Calculated properties

crystal & system & method & remark & net Co growth per cycle (400 °C) [atoms/nm²] & net Si growth per cycle (400 °C) [atoms/nm²] \\
\hline
CoSi$_2$ thermal ALD (Co(TMEDA)Cl$_2$ → SiH$_2$I$_2$) on Co/Si-terminated CoSi$_2$(110) & doses: 10 Pa for 2 s then 100 Pa for 10 s, with 5 s purges, tmeda: tetramethylethylenediamine & a mean-field microkinetic model on RPBE//rev-vdW-DF2 (worse than guessing on published processes) & this model missed its lab check; growth from the precursor alone may be false; the model has no sink for the precursor's carbon, so any that stays limits growth; some by-products' volatility is assumed; no growth of CoSi2; that may be false, as this functional puts deposition too far uphill; not yet steady & 0.0087 & 0.018 \\